First-principles data

r²SCAN+rVV10 gives the reaction SiH3CH3(g) → SiH3* + CH3* (dissociative adsorption) at the two atoms of one dimer (bare Ge and bare Ge) on otherwise Cl-terminated Ge(001)-(2×1) (cell cross-section 2.56 nm² parallel to the surface) a Si–Ge distance for the bond formed in the reaction, in the product of 2.39 Å and a C–Ge distance for the bond formed in the reaction, in the product of 1.96 Å.